Computed values

formula  case  theory  remark  stable charge with the Fermi level at the VBM of amorphous HfO2 [e]  stable charge with the Fermi level at the CBM of amorphous HfO2 [e]
V_O + H near the interface of a-HfO2 on a-SiO2  distance from interface 1 into the amorphous HfO2: 2.0 Å  HSE  one site in one model; shallow levels aren't counted; the passivant doesn't stay bonded at the defect; a nearby site is lower; a lower state of another sort isn't counted; includes a wider rearrangement of the stack  3  -3